Ga2BiSbS4 in P2 | HSE06 (remark: doubtful: the cell and its end members may not have kept one structure) | GaBiS2–GaSbS2 mixing energy (P2/c endmembers as reference) -1.308 meV/atom